B2BrI5 (Pm) (pressurized to 4 GPa) was studied in PBEsol+D3(BJ), where its V/N equals 26.9 Å³/atom.

Within r2SCAN+rVV10, TiRh2 (P2/m) is found to have a V/N of 14.1 Å³/atom.

BaInGa2Ge (Imm2) was studied in SevenNet-l3i5 (machine-learned potential), where its V/N equals 25.3 Å³/atom.

Within GGA-PBEsol, CdGaSbTe (R3m) (under biaxial strain of +0.75% in the (0001) plane) is found to have a V/N of 31.6 Å³/atom.

Within HISS+SOC, Ta2W2Re (I4mm) is found to have a V/N of 16.3 Å³/atom.

Within HISS, Hg6SSe2Te3 (Pm) is found to have a V/N of 31.0 Å³/atom.

GaAlSTeSe (P1) was studied in GGA-PBEsol, where its V/N equals 25.9 Å³/atom.

Within HSE, TiV2O4 (Imma) is found to have a V/N of 10.9 Å³/atom.